First-principles data

## Zn2SnO4 (P4122) with 12.5% of the Sn sites occupied by Mo (1.5×10²¹ cm⁻³), periodic neutral impurities, r2SCAN lattice of the undoped host, spin-orbit coupling neglected
TASK on r2SCAN geometries results
remark: not checked against measurements
calculated centre of the second-lowest majority-spin Mo d defect level in the gap relative to the valence-band edge: 2.78 eV
calculated bottom of the second-lowest majority-spin Mo d level in the gap (above the valence band edge): 2.75 eV
calculated top of the second-lowest majority-spin Mo d level in the gap (above the valence band edge): 2.80 eV
occupancy of the second-lowest-lying majority-spin Mo d gap state: 0.0 %
share on Mo of the second-lowest majority-spin Mo d level in the gap: 76 %